Computed values

According to rev-vdW-DF2//r2SCAN+rVV10, the reaction Ru(PhEt)(Et-chd) → Ru(PhEt)* + Et-chd* (Ru(PhEt)(Et-chd) = (1-ethyl-1,4-cyclohexadiene)(ethylbenzene)ruthenium) at a full inhibitor layer of (dimethylamino)trimethylsilane (bound by SiMe3(NMe2) → SiC5H14N* + ½ H2; 1.9 per nm²) on bare Ru(0001) (1.57 nm² cell) (remark: not checked against measurements; from a constrained structure, not a true saddle; the inhibitors move aside, over an unknown barrier) has a transition-state energy relative to the adsorbed state of 3.03 eV. According to transition-state theory on optB88-vdW//r2SCAN+rVV10, tricarbonyl(cycloheptatriene)molybdenum adsorbed on OH-terminated amorphous HfO<sub>2</sub> (6.7 OH nm⁻²) (surface cell area 1.19 nm², p = 10 Pa) (remark: not checked against measurements; one patch of a glass that a learned potential made) has a log10 θ<sub>mol</sub>,eq (fractional, non-reactive) at 250 °C of -2.8. At the rev-vdW-DF2//r2SCAN+rVV10 level, H2 adsorbed on a full inhibitor layer of 1,2,4-triazole (bound by triazole → C2H2N3* + ½ H2; 5.6 per nm²) on TiN (100), bare (1.78 nm² supercell) (remark: r2SCAN+rVV10 missed its lab check on layers' densities and losses) shows a molecular adsorption energy (negative if bound) of -0.06 eV. At the transition-state theory on HSE06-D3(BJ)//r2SCAN+rVV10 level, the reaction F* + Hf(MeCp)2Me(OMe) → OMe* + Hf(MeCp)2MeF (Hf(MeCp)2Me(OMe) = methoxo(methyl)bis(methylcyclopentadienyl)hafnium) on amorphous SiO2 with 4.1 F per nm² (1.45 nm² cell, gas at 10 Pa) (remark: r2SCAN+rVV10 missed its lab check on sticking probabilities; a higher saddle may lie on the way; an unconfirmed saddle; from a constrained structure, not a true saddle; one patch of a glass that a learned potential made; the slab has a lower form) shows a log10 k<sub>r</sub> (reverse reaction, k<sub>r</sub> in s⁻¹) at 250 °C of 2.5 and a log10 of the reactive sticking coefficient at 250 °C of -8.1. At the rev-vdW-DF2//r2SCAN+rVV10 level, the reaction [C4H9S]* + Ru(tmm)(CO)3 → [C4H9S]Ru(tmm)(CO)2* + CO (Ru(tmm)(CO)3 = tricarbonyl(trimethylenemethane)ruthenium) at a full inhibitor layer of butanethiol (bound by BuSH → C4H9S* + ½ H2; 6.1 per nm²) on bare W(110) (1.48 nm² cell) (remark: not checked against measurements; from a constrained structure, not a true saddle) shows a transition-state energy relative to the separated reactants of 8.57 eV and a transition-state energy relative to the adsorbed state of 8.83 eV. According to transition-state theory on r2SCAN+rVV10, bis(ethylcyclopentadienyl)ruthenium adsorbed on a full inhibitor layer of imidazole (bound by imidazole → C3H3N2* + ½ H2; 6.1 per nm²) on pristine Cu(111) (surface cell area 1.48 nm², p = 10 Pa) (remark: not checked against measurements; with estimated vibrations) has a log10 θ<sub>mol</sub>,eq (fractional, non-reactive) at 250 °C of -8.6.